DFT results

amorphous mixed oxide of indium, gallium and zinc in the atomic proportions 10:1:1, Zn atom (bonded to 4 O; 2.74 Å from the defect) at an O vacancy (charge +2; the missing O was bonded to 3 In and 1 Zn; nearest metals In at 2.5 Å, In at 2.5 Å, In at 2.6 Å, Zn at 2.7 Å and In at 3.3 Å) by r²SCAN (remark: such values missed their lab check; a learned potential made the glass) => ⁶⁷Zn quadrupolar coupling constant C_Q 29.5 MHz, EFG asymmetry parameter η 0.62
amorphous InGaZnO₄ generated with a cooling rate of 3 K/ps, Zn atom (bonded to 4 O; 2.04 Å from the defect) at an O vacancy (charge 0; the missing O was bonded to 2 In and 1 Zn; nearest metals In at 1.8 Å, In at 1.9 Å, Zn at 2.0 Å, Ga at 3.0 Å and Zn at 3.4 Å) by LAK on r2SCAN geometries (remark: such values missed their lab check; a learned potential made the glass) => ⁶⁷Zn quadrupolar coupling constant C_Q 28.5 MHz